Crystal & Space group & Case & Functional & Remark & ΔE_sub [eV] \\
\hline
TaWSi₄ & C2/m, No. 12 & point defect Sb_Si (next to 5 Si, 4 Ta and 1 W), 1/24 substitution & PET-OMAD-S (machine-learned potential) & - & 1.8 \\
disilver trioxide & Fdd2, No. 43 & point defect Pb_Ag, 1/12 substitution & BLYP & - & -2.3 \\
Al₃PAsSb & P3m1, No. 156 & point defect Te_Sb, (0001) biaxial strain ε∥ = +2.4% (ordered-cell indexing), 1 of 4 sublattice sites & TPSS & doubtful & 0.1 \\
Y2Ir3GaSi4 & C222 & Al substituting for Si (site 3 of 3), 1 in 12 & DFT-HSE06 & - & 0.3 \\